RPBE gives Ru diffusion along the Σ9 (221)[1-10] STGB in fcc Rh (remark: the same calculation in r2SCAN missed its lab check; not relaxed in its magnetic state) an E_seg relative to the most stable bulk Rh site (negative = bound) of -0.04 eV.